Simulation summary

When Ir2Rh4Al3Ga3 (space group Pmmm) (superlattice period 2 + 2) is calculated with r²SCAN, the density of states N(E) averaged over approximately E_F ± 0.4 eV is 0.353 states/eV per atom. When Ag2Au (space group P-3m1) is calculated with r²SCAN, the density of states N(E) averaged over approximately E_F ± 0.4 eV is 0.257 states/eV per atom. When Hf2IrPdSi2 (space group Pmc21) (superlattice period 1 + 1) is calculated with HSE, the density of states N(E) averaged over approximately E_F ± 0.4 eV is 0.383 states/eV per atom. We ran GGA-PBEsol on Zr8TeSe2S (space group Cm) (superlattice period 1 + 1) and found that its density of states N(E) averaged over approximately E_F ± 0.4 eV is 0.581 states/eV per atom. We ran AM05 on MoPd2 (space group I4/mmm) and found that its density of states N(E) averaged over approximately E_F ± 0.4 eV is 0.765 states/eV per atom. We ran r²SCAN on Mo2B3 (space group Cmcm) and found that its density of states N(E) averaged over approximately E_F ± 0.4 eV is 0.398 states/eV per atom. When PdCd2Cu2Au2 (space group Pm) (2 + 2 superlattice) is calculated with TASK, the density of states N(E) averaged over approximately E_F ± 0.4 eV is 0.287 states/eV per atom. We ran HSE on La2MgPb (space group Fm-3m) (remark: doubtful: the average over energy may be far from the value at the Fermi level itself, and can even change the other way) and found that its density of states N(E) averaged over approximately E_F ± 0.4 eV is 0.629 states/eV per atom.